Calculated properties

DFT-PBE run on monoclinic ScInGa2N4 (space group Pm, no. 6) (remark: doubtful: it includes the strain energy of another functional's geometry) finished: energy of mixing from InGaN2 and ScGaN2 in the Pmn21 structure = 7.701 meV/atom